DFT results

When SrRuSn3 (I4mm) is calculated with TM, the density of electronic states g(E) within roughly 0.2 eV on either side of the Fermi level is 0.720 states/eV per atom.
When a (100) slab of P₃Pd₂Pt₂Sr₂ (#119) (4.2 Å thin film) is calculated with r2SCAN+D3(BJ)-ATM, the workfunction is 3.85 eV.
We ran PBEsol on Al₃As₂In₂P₃ (#44) and found that its formation energy per atom is -0.38 eV per atom.
We ran mTASK on BrCs₂F₂I₃ (#107) and found that its electron band mass is 0.64 mₑ.
When a (001) slab of AsGaNa (#12) (7.1 Å thin film) is calculated with HSE06, the specific surface energy is 0.21 J/m².
When a neutral Pt vacancy (next to 12 Pt) in AlPt₇ (#225) (supercell size: 32 atoms, chemical potential limit: Al-rich) is calculated with vdW-DF-cx (remark: doubtful: it includes the strain energy of another functional's geometry), the formation enthalpy is 1.43 eV.
When a neutral Sn vacancy in RhPtPdSn (Pmmm) (32-atom cell) is calculated with vdW-DF-C09, the density of electronic states g(E) within roughly 0.4 eV on either side of the Fermi level is 0.915 states/eV per atom.
We ran PBEsol on a (010) slab of LaPd₂Sn₂ (#12) (10.2 Å thin film) and found that its workfunction is 3.98 eV.
We ran PBEsol+DMFT on a Ru substitutional on W in Ba₂O₅W (#62) (sublattice concentration 1/4) and found that its maximum long-time d-shell magnetic moment in the paramagnetic phase is 1.444 μ_B and its largest instantaneous d-shell magnetic moment is 2.058 μ_B.
When Ti5GeSb2 (I4/mcm) is calculated with LDA, the density of electronic states g(E) within roughly 0.4 eV on either side of the Fermi level is 0.917 states/eV per atom.
When Mo2STe3 (Pmn21) is calculated with rev-vdW-DF2 (remark: doubtful: it includes the strain energy of another functional's geometry), the formation energy per atom is -0.42 eV per atom.
We ran rev-vdW-DF2 on Bi4Te4SO (P2/m) and found that its crystal density is 7.829 g cm⁻³, its average nearest-neighbor distance ⟨dNN⟩ is 2.894 Å, its lattice parameter a is 7.222 Å, its b-axis lattice constant is 4.182 Å, its unit cell dimension c is 10.06 Å and its cell angle beta (conventional cell) is 103.3 deg.
We ran r2SCAN on InO₄W (#47) and found that its formation energy per atom is -1.92 eV per atom.
We ran r2SCAN on a (110) slab of AlCrMnTi (#216) (4.2 Å thin film) (remark: doubtful) and found that its average nearest-neighbor distance ⟨dNN⟩ is 2.589 Å, its geometric slab thickness excluding atomic radii is 2.336 Å and its minimum interatomic distance is 2.583 Å.
When a Sn substitutional on Al (next to 3 As and 1 Sb) in Al₃As₂Ga₂Sb₃ (#160) (sublattice concentration 1/12) is calculated with HSE06, the ΔE_sub is 1.39 eV.
When In₂MgSr₃ (#123) is calculated with PBEsol, the atomic volume is 33.1 Å^3/atom.